First-principles data

With r2SCAN+rVV10, we obtain for a 5-atom Pd cluster on Si(111), with one CH3 on each top Si atom (remark: this method missed its lab check; reactions weren't searched for, so a lower one may exist) an energy of the surface-bond-breaking configuration relative to the lowest-energy intact configuration of -0.76 eV.
Calculations on an O vacancy near the interface of amorphous ZrO2 on amorphous Al2O3 (2.0 Å into the amorphous ZrO2 from interface 1, at a site bonded to 3 Zr) with DFT-HSE06 (remark: one site in one model; a lower electronic state wasn't relaxed; not converged with the cell's size; this method missed its lab check) yield an effective electron correlation energy, U_eff, of the defect in charge state -1 of 0.27 eV.
With DFT-r2SCAN, we obtain for the O_i-Ti_In associate in bixbyite In2O3 (charge +1, C1 symmetry, local vibrational mode: the only one, mainly a stretch of O-O) (remark: its lab check passed, but had no case like this) a harmonic wavenumber shift Δν on substituting ¹⁸O for ¹⁶O at the defect's oxygen site of -24.9 cm^-1 and a harmonic ¹⁶O → ¹⁸O isotope shift for an O atom 1.46 Å from the defect O atom of -26.0 cm^-1.
Calculations on Ge on Ga's site next to a vacancy of Ga in wurtzite GaN (P63mc) (net spin 1 μB at charge -1 and 0 μB at charge -2) with DD-r2SCAN (remark: such values missed their lab check) yield a FWHM at 0 K of the luminescence from electron capture by a centre of charge -1 of 0.44 eV and a FWHM at 0 K of the luminescence from hole capture by a centre of charge -2 of 0.39 eV.
Calculations on the HF2⁻-induced splitting of the Si–N bond of the water-solvated silicon nitride cluster Si(OH)3-NH2 (6 additional explicit H₂O, etchant at 1 mol L⁻¹, associative reaction path) with PBE0-D3(BJ)/SMD//B3LYP-D4 (remark: this method missed its lab check; ωB97M-V's Si-N barriers are far below those from measured etch rates) yield an effective activation Gibbs energy at 25 °C (maximum rise above the lowest preceding minimum, reactants included) of 33.9 kJ/mol and a log10 of the Eyring rate constant per bond (s⁻¹) at 25 °C and 1 M etchant of 6.9.
With DFT-PBEsol, we obtain for Zr diffusion along the Cu(111)/Ti(0001) coincidence interface (4:3 coincidence cell, rotation angle 30°, Ti strained by -0.6% and -0.6%) (remark: the same calculation in r2SCAN missed its lab check; an idealized interface) a ΔE_seg (reference: most stable solute site in bulk Cu, negative = segregation favored) of -0.15 eV.
With LC-ωPBE-D3(BJ)/SMD//B3LYP-D4 with no outer waters, we obtain for the aqueous half-reaction [TiOCl2(OH)2]²⁻ + H2O + H⁺ + e⁻ ⇌ [TiCl2(OH)3(H2O)]²⁻ (remark: the same calculation in ωB97M-V/SMD missed its lab check; the method's mean absolute error on like measurements is 0.44 V) an E⁰ vs. standard hydrogen electrode of -0.36 V.
With BEEF-vdW on rev-vdW-DF2 geometries, we obtain for an ordered monolayer of the amine C6H7N (R-NH2 → RNH2*, R = phenyl) on bare Cu(100) substrate (packing density 3.94 molecules/nm², 2 per supercell) (remark: not checked against measurements; not every molecule is bonded to the surface) a monolayer formation energy per molecule from the uncoated substrate and the vapor (negative values favorable) of -0.61 eV.
Calculations on an O atom (bonded to 2 Si at 1.61 to 1.62 Å with an angle of 138°; 2.2 Å from the defect's centre; 1.8 Å into the amorphous SiO2 from the interface) at a Si dangling bond (backed by two O and one Si) with added Cl (charge 0; 1.8 Å into the amorphous SiO2 from the interface) in a stack of SiO2 on Si(110) with PBEsol ΔSCF on HSE06 geometries (remark: atoms' shifts narrowly missed their lab check; one small model of the interface) yield a change in the same atom's O 1s binding energy on introducing the defect of 0.16 eV, an initial-state term of ΔEB(O 1s) relative to the same atom in the defect-free model of 0.19 eV and a screening part of the defect-induced O 1s core-level shift (same atom, with vs. without the defect) of -0.03 eV.
Calculations on the Mg_B-C_B associate in h-BN (P6_3/mmc) (q = 0, C1, experimental lattice constants) with RPBE yield a length of the shortest C–N bond at the defect center of 1.308 Å.
Calculations on a substrate-free Hf0.5Zr0.5O2 film 2 cation layers thick, cut parallel to the (001) plane of the antipolar Pbca crystal (clean slab, Hf and Zr on alternating planes, indexed to a 10.0 × 5.2 × 5.1 Å bulk cell) with PBEsol on r2SCAN+rVV10 geometries (remark: not checked against measurements; the film left that phase as it relaxed, and what it became depends on the search) yield a surface excess energy per unit area relative to the parent crystal, averaged over both sides of 1.198 J/m^2, a relative energy with the bulk monoclinic (P21/c) phase set to zero of 1022.3 meV per cation and an absolute vacuum-level difference between the two surfaces of 0.00 eV.
Calculations on an In atom (bonded to 1 H at 1.92 Å and 5 O at 2.06 to 2.40 Å; bonded to the added H; 6.3 Å into the amorphous InGaZnO4 from the interface) at an O vacancy with added 2 H (charge +2; 6.8 Å into the amorphous InGaZnO4 from the interface) in a stack of amorphous Al2O3 on amorphous InGaZnO4 with PBEsol ΔSCF on HSE06 geometries (remark: atoms' shifts narrowly missed their lab check; one small model of the interface; includes a wider rearrangement of the stack; atoms move off their sites) yield a change in the same atom's In 3d binding energy on introducing the defect of 0.71 eV, an initial-state term of ΔEB(In 3d) relative to the same atom in the defect-free model of 0.82 eV and a screening part of the defect-induced In 3d core-level shift (same atom, with vs. without the defect) of -0.11 eV.